Compound, Symmetry, System, Theory, Calculated smallest direct gap [eV], experiment
Ge3N4, P31c, "(0001) biaxial strain, ε = -0.8%", HSE06@PBE, 3.915, -
Cd2TiSiO6, Fm-3m, -, r2SCAN meta-GGA, 1.266, -
Na2ScTe2F, Cmmm, -, r2SCAN meta-GGA, 0.934, -
MgSnO2, P4mm, in the CdSnO2 lattice, DFT-LDA, 1.848, -
B1 KCl, -, -, GW (G0W0 from PBE), 7.869, "band gap 8.5 eV (rock-salt, approximate)"
Al2PAs, R3m, -, PBE+D4, 2.250, -
double perovskite Ba2ScNbO6, Fm-3m, -, HSEsol, 4.210, -
double perovskite Ca3WO6, -, "(001) biaxial strain, ε = -0.8%", mBJ, 4.359, -
Mo4SeTe7, P3m1, -, HSE06@PBE, 1.051, -
K2TaNbO6, P4/mmm, -, DFT (PBE), 1.974, -
TlGaO2, Fd-3m, pressurized to 5 GPa, DFT-LDA, 2.250, -
InSe, -, sheet, DFT (PBEsol), 1.716, -